{"compound": "NbGaBr6", "space_group": "R-3", "method": "r²SCAN", "E_f [eV per atom]": -1.02}
{"compound": "Zr4TiVN6", "space_group": "P3m1", "method": "r²SCAN", "D(E) averaged from about 0.4 eV below to about 0.4 eV above E_F [states/eV per atom]": 0.442}
{"compound": "Ge6S2SeTe3", "space_group": "C2/m", "method": "r²SCAN", "computed lowest direct bandgap [eV]": 0.283}
{"compound": "WTe3Se8", "space_group": "R-3m", "system": "at 3 GPa", "method": "SCAN+rVV10", "computed energy gap [eV]": 0.00}
{"compound": "ordered Sr0.5Ca0.5La2InN", "space_group": "I4/mmm", "method": "LDA", "D(E) averaged from about 0.4 eV below to about 0.4 eV above E_F [states/eV per atom]": 0.600}
{"compound": "Ta3Nb3Ir2", "space_group": "Pmm2", "method": "GGA-PBEsol", "average volume per atom [Å³ per atom]": 16.7}